1. bixbyite In2O3(111) ALD starting surface with 3.4 bridging hydroxyls (OH) per nm², reaction O-H* + MoO2Cl2 → O-MoO2Cl* + HCl (first ligand exchange), slab model with a 1.78 nm² lateral cell: transition-state theory on HSE06-D3(BJ)//r2SCAN+rVV10 (remark: r2SCAN+rVV10 missed its lab check on barriers; a more strongly bound state lies off this path; the products lie above the transition state) log₁₀ of the first-order rate constant for reaction from the adsorbed state, in s⁻¹, at 100 °C 5.0, log₁₀ of the first-order rate constant for reaction from the adsorbed state, in s⁻¹, at 200 °C 6.7, log₁₀ of the first-order rate constant for reaction from the adsorbed state, in s⁻¹, at 300 °C 7.8, log₁₀ of the first-order rate constant for reaction from the adsorbed state, in s⁻¹, at 400 °C 8.5
2. amorphous In-Ga-Zn oxide (In:Ga:Zn = 2:1:2), O atom (bonded to 2 In and 2 Zn; 2.88 Å from the defect) at an O vacancy holding one H (charge +1; as H on metal; the missing O was bonded to 3 In and 1 Ga; nearest metals Ga at 1.8 Å, In at 2.4 Å, In at 2.5 Å, In at 2.5 Å and Ga at 3.6 Å): DFT-r2SCAN (remark: such values missed their lab check; a learned potential made the glass) nuclear quadrupole coupling constant C_Q of ¹⁷O -1.92 MHz, η_Q 0.74
3. HCl adsorbed on bare Mo(110), coverage 0.89 per nm², intact: vdW-DF2 (remark: the same calculation in r2SCAN+rVV10 missed its lab check; at best metastable, as a reacted form is lower in r2SCAN+rVV10) energy of adsorption, negative when adsorption is favorable -0.20 eV
4. titanium disilicide (TiSi2) in Fddd, H atoms randomly occupying interstitial sites, N_defects/N_sites = 2.9/100, static ions, directional average: r2SCAN + Kubo-Greenwood on PBEsol geometries (remark: not checked against measurements; the extrapolation to zero broadening is over 20% unsure; may be somewhat high, as the method gives the perfect crystal a resistivity too) ρ_0 4.1 μΩ-cm, residual resistivity per unit defect concentration 1.4 μΩ cm per % of sites